DFT results

| compound | symmetry | system | method | remark | top optical phonon [cm⁻¹] |
|---|---|---|---|---|---|
| Gd-Cu-Zn-Ag compound Gd6Cu2ZnAg3 | I4mm | - | DFT (r2SCAN) | without LO-TO splitting | 126 |
| yttrium oxytelluride | I4/mmm | +2% biaxial strain in the (110) plane, other dimensions held | DFT (PBEsol) | without LO-TO splitting | 508 |
| CsIF6 | R-3m | - | SevenNet-0 (machine-learned potential) | without LO-TO splitting | 571 |
| Ni2FeTaO6 (nickel iron tantalum oxide) | R3 | - | PET-OMat-S (machine-learned potential) | without LO-TO splitting | 761 |